First-principles data

crystal & functional & q$_{Hirshfeld}$(Ta) in product 1 [e] & newly formed Br–H bond distance in product 2 [angstrom] & Mayer bond order (MBO) of the newly formed Br–H bond in the second product & net charge on Br in the second product from Hirshfeld population analysis [e] \\
\hline
abstraction Ta(CH$_{3}$)$_{3}$Cl$_{2}$(g) + Br(g) → Ta(CH$_{2}$)(CH$_{3}$)$_{2}$Cl$_{2}$(g) + HBr(g) & ωB97X-D3(BJ) & 0.65 & 1.42 & 0.99 & -0.10 \\